- hexagonal AuRhO2 (P6_3/mmc): DFT (PBEsol) bulk modulus B 194 GPa
- monoclinic Y4Hf3ZrP4 (C2/m): PET-OMat-S (machine-learned potential) bulk modulus B 102 GPa
- hexagonal ZrTiGe (P-62m): DFT (PBEsol) bulk modulus B 141 GPa
- cubic Mg6GeO8 (Fm-3m): PET-OMAD-S (machine-learned potential) bulk modulus B 142 GPa
- rhombohedral GdFClI (R3m): rVV10 bulk modulus B 33 GPa
- Pb4At5I3 (Cm): rVV10 bulk modulus B 17 GPa
- tetragonal KBa2SbO (P4/mmm): MACE-MPA-0+D3(BJ) (machine-learned potential) bulk modulus B 45 GPa
- TaNbCo (Fmmm): DFT (PBEsol) bulk modulus B 228 GPa
- orthorhombic Ti3MoN2 (Imma): MACE-MPA-0 (machine-learned potential) bulk modulus B 232 GPa
- triclinic Na3LuBrCl5 (P1): HISS bulk modulus B 21 GPa
- rhombohedral CoPt2NiSi2 (R3m): DFT (PBEsol) bulk modulus B 209 GPa
- tetragonal Cs2Na2OAt2 (I4/mmm): PBE0 bulk modulus B 11 GPa